{"formula": "Mg₂Pd₂RhZn₅", "sg": "P4/mbm", "xc": "DFT (r2SCAN)", "density of states at the Fermi energy [per eV per atom]": 0.32}
{"formula": "AuGa", "sg": "I4/mcm", "xc": "DFT (r2SCAN)", "density of states at the Fermi energy [per eV per atom]": 0.19}
{"formula": "Pt₃S₂Sb₂", "sg": "I2₁3", "xc": "DFT (r2SCAN)", "density of states at the Fermi energy [per eV per atom]": 0.20}
{"formula": "SSe₂Tl₄", "sg": "Cmcm", "xc": "r2SCAN+rVV10", "density of states at the Fermi energy [per eV per atom]": 0.045}
{"formula": "IrPd₄Zn₅", "sg": "P4/mmm", "xc": "DFT (r2SCAN)", "density of states at the Fermi energy [per eV per atom]": 0.26}
{"formula": "InNiZnZr", "sg": "F4̄3m", "xc": "DFT (r2SCAN)", "density of states at the Fermi energy [per eV per atom]": 0.37}
{"formula": "MoPt₆Ta", "sg": "Pmm2", "xc": "DFT (r2SCAN)", "density of states at the Fermi energy [per eV per atom]": 0.51}
{"formula": "AlCa₂Zn₁₆", "sg": "R3m", "xc": "DFT (r2SCAN)", "density of states at the Fermi energy [per eV per atom]": 0.23}